Calculated properties

trigonal In₃SeBr₇ (space group P3m1) was studied in r2SCAN+rVV10, where its mh* (ab plane) equals 17 m0 and its hole effective mass along [001] equals 1.9 m0.
Within r2SCAN+U, FrCoVF6 (space group C2/m) is found to have a hole effective mass along [001] of 2.0 m0.
RbRu2(P2O7)2 (space group P-1) was studied in DFT-r2SCAN, where its m*h (6° off [111̄]) equals 1.3 m0 and its m*h (10° off [11̄1̄]) equals 13 m0.
orthorhombic CsLi₂BrCl₂ (space group Cmcm) was studied in r2SCAN+rVV10, where its hole eff. mass (b direction) equals 1.4 m0, its hole effective mass along a equals 2.9 m0 and its hole effective mass along [001] equals 6.2 m0.